Within G0W0@ωB97X-D3(BJ)//ωB97X-D3(BJ), gaseous VCl3(NEt2) (name: trichloro(diethylamido)vanadium) (remark: not checked against measurements) is found to have a binding energy of occupied level 19 (counted from the highest, with levels of like energy grouped) of 16.9 eV, a binding energy of occupied level 20 (counted from the highest, with levels of like energy grouped) of 17.3 eV, a binding energy of occupied level 21 (counted from the highest, with levels of like energy grouped) of 19.8 eV, a binding energy of occupied level 22 (counted from the highest, with levels of like energy grouped) of 21.6 eV, a binding energy of occupied level 23 (counted from the highest, with levels of like energy grouped) of 23.6 eV and a binding energy of occupied level 24 (counted from the highest, with levels of like energy grouped) of 24.2 eV.
Within G0W0@ωB97X-D3(BJ)//ωB97X-D3(BJ), gaseous Ru(dmpd)2 (name: bis(2,4-dimethylpentadienyl)ruthenium) (remark: not checked against measurements) is found to have a binding energy of occupied level 19 (counted from the highest, with levels of like energy grouped) of 15.1 eV, a binding energy of occupied level 20 (counted from the highest, with levels of like energy grouped) of 15.9 eV, a binding energy of occupied level 21 (counted from the highest, with levels of like energy grouped) of 16.9 eV, a binding energy of occupied level 22 (counted from the highest, with levels of like energy grouped) of 18.5 eV, a binding energy of occupied level 23 (counted from the highest, with levels of like energy grouped) of 21.6 eV and a binding energy of occupied level 24 (counted from the highest, with levels of like energy grouped) of 22.4 eV.
Within G0W0@ωB97X-D3(BJ)//ωB97X-D3(BJ), gaseous PtBr3 (name: platinum tribromide) (remark: not checked against measurements) is found to have a binding energy of occupied level 19 (counted from the highest, with levels of like energy grouped) of 24.1 eV and a binding energy of occupied level 20 (counted from the highest, with levels of like energy grouped) of 24.6 eV.
Within G0W0@ωB97X-D3(BJ)//ωB97X-D3(BJ), gaseous MoCl5(NHMe2) (name: pentachloro(dimethylamine)molybdenum) (remark: not checked against measurements) is found to have a binding energy of occupied level 19 (counted from the highest, with levels of like energy grouped) of 18.0 eV, a binding energy of occupied level 20 (counted from the highest, with levels of like energy grouped) of 22.2 eV, a binding energy of occupied level 21 (counted from the highest, with levels of like energy grouped) of 23.8 eV, a binding energy of occupied level 22 (counted from the highest, with levels of like energy grouped) of 24.3 eV, a binding energy of occupied level 23 (counted from the highest, with levels of like energy grouped) of 24.8 eV and a binding energy of occupied level 24 (counted from the highest, with levels of like energy grouped) of 25.4 eV.
Within G0W0@ωB97X-D3(BJ)//ωB97X-D3(BJ), gaseous W(CO)5(NMe3) (name: pentacarbonyl(trimethylamine)tungsten) (remark: not checked against measurements) is found to have a binding energy of occupied level 19 (counted from the highest, with levels of like energy grouped) of 18.3 eV, a binding energy of occupied level 20 (counted from the highest, with levels of like energy grouped) of 18.9 eV, a binding energy of occupied level 21 (counted from the highest, with levels of like energy grouped) of 20.9 eV, a binding energy of occupied level 22 (counted from the highest, with levels of like energy grouped) of 23.9 eV, a binding energy of occupied level 23 (counted from the highest, with levels of like energy grouped) of 29.8 eV and a binding energy of occupied level 24 (counted from the highest, with levels of like energy grouped) of 33.1 eV.
gaseous C5Me5 (name: pentamethylcyclopentadienyl radical) was studied in G0W0@ωB97X-D3(BJ)//ωB97X-D3(BJ) (remark: not checked against measurements), where its binding energy of occupied level 19 (counted from the highest, with levels of like energy grouped) equals 24.1 eV and its binding energy of occupied level 20 (counted from the highest, with levels of like energy grouped) equals 26.5 eV.